Calculated properties

Calculations on an ordered monolayer of the carboxylic acid C8H8O2 (R-COOH → RCOO* + ½ H2, R = benzyl) on clean gold (111) surface with rev-vdW-DF2 (remark: not checked against measurements; without the herringbone reconstruction; a small difference, which magnifies errors) yield a reaction energy per additional molecule as coverage goes from 3.43 to 3.92 nm⁻² (negative if favourable) of 0.2 eV and a reaction energy per additional molecule as coverage goes from 3.92 to 4.58 nm⁻² (negative if favourable) of 0.4 eV.
Calculations on an ordered monolayer of the alkyne C14H26 (R-C≡CH → RCC* + ½ H2, R = dodecyl) on bare Ta(110) with rev-vdW-DF2 (remark: not checked against measurements; a small difference, which magnifies errors) yield a reaction energy per additional molecule as coverage goes from 3.72 to 4.35 nm⁻² (negative if favourable) of -4.4 eV and a reaction energy per additional molecule as coverage goes from 4.35 to 5.21 nm⁻² (negative if favourable) of -4.2 eV.
With rev-vdW-DF2, we obtain for an ordered monolayer of the silanetriol C6H7F9O3Si (O-H* + R-Si(OH)3 → O-Si(OH)2R* + H2O, R = 1H,1H,2H,2H-perfluorohexyl) on hexagonal 4H-SiC(0001) with one OH per top-layer Si (remark: not checked against measurements; on the hexagonally stacked one of this polytype's two terraces; the silanes aren't cross-linked; a small difference, which magnifies errors) a reaction energy per additional molecule as coverage goes from 2.44 to 3.05 nm⁻² (negative if favourable) of -1.1 eV and a reaction energy per additional molecule as coverage goes from 3.05 to 3.49 nm⁻² (negative if favourable) of -0.6 eV.
With optB88-vdW on rev-vdW-DF2 geometries, we obtain for an ordered monolayer of the carboxylic acid C7HF5O2 (R-COOH → RCOO* + H*, R = pentafluorophenyl, H* on a surface anion) on pristine Cu2O(111) (remark: not checked against measurements; a non-stoichiometric surface may be more stable; a small difference, which magnifies errors; at one density or more, includes a rearrangement of the surface; at one density or more, protons moved, so the layer isn't quite the equation's product) a reaction energy per additional molecule as coverage goes from 2.15 to 3.23 nm⁻² (negative if favourable) of -2.7 eV.
Calculations on an ordered monolayer of the carboxylic acid C19H38O2 (R-COOH → RCOO* + ½ H2, R = octadecyl) on clean tungsten (110) surface with r2SCAN+rVV10 on rev-vdW-DF2 geometries (remark: not checked against measurements; a small difference, which magnifies errors; at one density or more, a carboxylate has bent over, and binds through its carbon too) yield a reaction energy per additional molecule as coverage goes from 4.04 to 4.72 nm⁻² (negative if favourable) of -4.4 eV.
Calculations on an ordered monolayer of the phosphonic acid C12H24F3O3P (R-PO(OH)2 → RPO3H* + ½ H2, R = 12,12,12-trifluorododecyl) on clean platinum (111) surface with rev-vdW-DF2 (remark: not checked against measurements; a small difference, which magnifies errors) yield a reaction energy per additional molecule as coverage goes from 3.75 to 4.28 nm⁻² (negative if favourable) of -1.6 eV.
With rev-vdW-DF2, we obtain for an ordered monolayer of the carboxylic acid C8H8O2 (R-COOH → RCOO* + H*, R = benzyl, H* on a surface anion) on adsorbate-free rutile-type SnO2(110) (remark: not checked against measurements; sensitive to the slab's thickness; a small difference, which magnifies errors; at one density or more, not every molecule is bonded to the surface; at one density or more, protons moved, so the layer isn't quite the equation's product) a reaction energy per additional molecule as coverage goes from 3.11 to 4.66 nm⁻² (negative if favourable) of -0.9 eV.
Calculations on an ordered monolayer of the amine C8H19N (R-NH2 → RNH2*, R = octyl) on unpassivated (001) face of β-Mo2N with BEEF-vdW on rev-vdW-DF2 geometries (remark: not checked against measurements; r2SCAN+rVV10's magnetism here may be an artefact; the uncoated surface has a lower, rebuilt form; a small difference, which magnifies errors) yield a reaction energy per additional molecule as coverage goes from 3.69 to 5.54 nm⁻² (negative if favourable) of -0.9 eV.